First-principles data

## Zr$_2$N$_2$Te (space group P$\bar{3}$m1)
HSE06 results
calculated band gap: 0.00 eV

## Sr$_2$AuP (space group P2$_1$/m)
HSE06 results
calculated band gap: 1.22 eV

## K2HfBr4Cl2 (space group C2/m)
HSE06 results
calculated band gap: 4.38 eV

## Ni$_2$FeTaO$_6$ (space group R3)
HSE06 results
calculated band gap: 3.61 eV

## LaRh$_5$Ge$_2$ (space group Immm)
r2SCAN results
calculated band gap: 0.00 eV

## TlPmMo$_2$O$_8$ (space group P4/nnc)
HSE06 results
remark: 4f levels left out
calculated band gap: 4.58 eV

## AcVO$_4$ (space group I4$_1$/amd)
r2SCAN results
calculated band gap: 3.52 eV

## C$_2$H$_6$Cl$_3$O$_2$Ta (space group P$\bar{1}$)
HSE06 results
calculated band gap: 4.43 eV